compound, symmetry, theory, remark, ΔHf [eV/atom]
AsCaHZn, "R3̄m, rhombohedral", PBEsol, -, -0.69
YCu3Al2, P6/mmm, r²SCAN+SOC, -, -0.39
MoRu₃Si₂, "P4/mmm, tetragonal", LDA, doubtful: it includes the strain energy of another functional's geometry, -0.50
ordered BeZn₀.₅Cd₀.₅Te₂, "Pc, monoclinic", PBEsol, -, -0.35
Cu₂Ga₃La, "P6/mmm, hexagonal", AM05, -, -0.45
B₂NP, "I4̄2d, tetragonal", vdW-DF2, -, -0.37
Lu2N, R-3m, rVV10, -, -1.12
ordered MgAl₁.₅In₀.₅Se₄, "R3̄m, rhombohedral", PET-OMAD-S (machine-learned potential), -, -0.88
Ir₂SSe₅Zr, "Cm, monoclinic", TM, doubtful: it includes the strain energy of another functional's geometry, -0.66
TaW₄, "I4/m, tetragonal", MACE-MPA-0 (machine-learned potential), -, -0.07
As₂B₇P₃Sb₂, "R3m, rhombohedral", PBEsol, -, 0.01
MnRu2Bi, Fm-3m, PBEsol, -, 0.29
C₂PTi₃, "P6₃/mmc, hexagonal", r2SCAN, -, -1.14
AsCa₄CsP₂, "P4/mmm, tetragonal", PET-MAD-S 1.6 (machine-learned potential), -, -1.09
Mg2Zn2S3Te, P3m1, WC, -, -0.86
HgPb₂SnTe₄, "R3m, rhombohedral", r2SCAN, -, -0.31
RePt5, Cmmm, vdW-DF, doubtful: it includes the strain energy of another functional's geometry, 0.03
Ga2InAsSb2, Imm2, AM05, doubtful: it includes the strain energy of another functional's geometry, -0.14
ordered LiSn₀.₅Ge₀.₅Br₃, "R3, rhombohedral", PBEsol, -, -1.14
IrScZn₂, "I4/mmm, tetragonal", optB88-vdW, doubtful: it includes the strain energy of another functional's geometry, -0.56
Y4As3N, Pm-3m, HSE06, -, -1.50
TiNi5P, P4/mmm, PBEsol, -, -0.53
AgCo₄ZnZr₄, "C2/m, monoclinic", HSE06, -, 0.02
AlAuIn₄Te₈, "P4̄2m, tetragonal", r2SCAN, -, -0.43
InKSe₂, "P3̄m1, trigonal", PET-OMAD-S (machine-learned potential), -, -0.85
YCuS2, P2/m, PET-OMat-S (machine-learned potential), -, -1.39
ordered Mg₀.₂Zn₀.₈Se₀.₆Te₀.₄, "Cm, monoclinic", r²SCAN+SOC, doubtful: it includes the strain energy of another functional's geometry, -0.83
O₄ScY₇, "C2, monoclinic", HSE06, -, -1.96
LaNiRhY, "Amm2, orthorhombic", r²SCAN+rVV10, -, -0.55
Cu₄MgZr, "F4̄3m, cubic", PBEsol, -, -0.16
Al₂SSe₂, "Cm, monoclinic", r2SCAN, -, -1.08
ordered In₀.₂Ga₀.₆Al₀.₂Sb, "R3m, rhombohedral", r2SCAN, -, -0.22